## 2H-molybdenum(IV) telluride (P63/mmc, No. 194), interstitial Zn atom (Zn_i)
r2SCAN+rVV10 with HSE06 band edges results
remark: a lower state may be missing
(+2/+1) double donor level above the valence band: 0.49 eV
(+2/+1) double donor level below the conduction band: 0.70 eV
(+1/0) donor level above the valence band: 0.90 eV
donor ionization energy (+1/0): 0.29 eV

## zinc-blende InP (F-43m), interstitial Ru
DD-RSH-CAM results
remark: a lower state may be missing; less sure for a partly filled d or f shell; this method missed its lab check
(+2/+1) double donor level above the valence band: 0.39 eV
(+2/+1) double donor level below the conduction band: 1.06 eV
(+1/0) donor level above the valence band: 1.07 eV
donor ionization energy (+1/0): 0.38 eV

## interstitial Ge in amorphous Si3N4, mean over the most stable site of each cell
r2SCAN+rVV10 on r2SCAN geometries results
remark: not checked against measurements; a learned potential made the glass; the guest binds to a flaw of the glass in some cells; a charge between them is left out, as it didn't stay on the guest; inside a band
(+4/+2) transition level above the valence band: -0.34 eV

## orthorhombic hafnium zirconate (Cmmm, No. 65), Sb incorporated on the Zr sublattice (Sb_Zr)
G₀W₀@r2SCAN + r2SCAN relaxation energies results
remark: the host's gap may be too narrow; not converged with the cell's size; not checked against measurements
(+1/-1) transition level above the valence band: 3.61 eV